Computed values

Compound, System, Theory, Result
the intermediate in the aqueous cleavage of the Si-F bond of Si(SiH3)3-F (a cluster model of silicon after a halogen's etch) by water, "3 further explicit waters, in pure water, associative path; at this point: adduct", ωB97M-V/SMD//B3LYP-D4, Wiberg bond order between the central Si and the leaving F 0.38; IAO charge on the central Si atom 0.60 e; leaving-fluorine IAO charge -0.69 e; Si–O Wiberg index for the newly created bond 0.42
second transition state in the aqueous cleavage of the Si-F bond of SiH(SiH3)2-F (a cluster model of silicon after a halogen's etch) by water, "3 further explicit waters, in pure water, associative path; at this point: Si-F breaks and 2 H transfers", ωB97M-V/SMD//B3LYP-D4, Wiberg bond order between the central Si and the leaving F 0.25; IAO charge on the central Si atom 0.71 e; leaving-fluorine IAO charge -0.67 e